## HfMoO5 (space group Pmn21)
HSE06@PBE results
theoretical smallest direct gap: 2.435 eV